Within HSEsol, CaI4Na2 (C2/m, no. 12) (remark: doubtful) is found to have a hole mass (harmonic mean over directions) of 0.910 m_e.
Within PBEsol, Cu2SSe3SiZn (Cc, no. 9) is found to have a hole mass (harmonic mean over directions) of 0.292 m_e and an energy relative to the Cm order with 67% unlike pairs of 2.614 meV/atom.
CdCu2S2Se2Si (C2, no. 5) (+2.25% shear strain between [100] and [010]) was studied in PBEsol, where its hole mass (harmonic mean over directions) equals 0.311 m_e, its energy relative to the unstrained cell equals 1.263 meV/atom and its shear stress equals 0.890 GPa.
Within r2SCAN, Pb2Hg3S4Se (Imm2) is found to have a hole mass (harmonic mean over directions) of 0.560 m_e.
AgAl4Cu3O8 (R-3m, no. 166) was studied in AM05 (remark: doubtful), where its hole mass (harmonic mean over directions) equals 1.064 m_e.
pyrochlore-type scandium pyrosilicate was studied in PBEsol, where its hole mass (harmonic mean over directions) equals 1.370 m_e.
Within PBEsol, Ba2LaO6Ta (C2/m, no. 12) (remark: doubtful) is found to have a hole mass (harmonic mean over directions) of 1.431 m_e.
Within r2SCAN, SrCaMgPAs (Cmc21) (+3.6% biaxial strain in the (100) plane, other dimensions held) is found to have a hole mass (harmonic mean over directions) of 0.494 m_e, an energy relative to the unstrained cell of 20.16 meV/atom and a mean in-plane stress, positive in tension of 3.301 GPa.